Computed values

DFT (r2SCAN) run on tetragonal Mn3Ni4Ga (space group No. 139) finished: shortest Mn–Ni distance = 2.51 Å, shortest Ni–Ga distance = 2.51 Å
r2SCAN+rVV10 run on TaOSe (space group P21/c) finished: shortest Ta–O distance = 1.97 Å, shortest Ta–Se distance = 2.53 Å
DFT (r2SCAN) run on YCoNiP2 (space group I-4m2) finished: yttrium electric field gradient (Vzz) = -1.38 ×10²¹ V/m², η of the EFG at Y = 0.00, cobalt electric field gradient (Vzz) = -6.19 ×10²¹ V/m², η of the EFG at Co = 0.00, Co quadrupolar coupling constant CQ (absolute value) = 62.8 MHz, position of the highest-frequency peak in the cobalt NQR spectrum = 13.5 MHz
r2SCAN+U+rVV10 run on hexagonal Cs3Cr2Cl9 (space group No. 194) finished: mean-field transition temperature TMF = 11 K, asymptotic Curie temperature = -15 K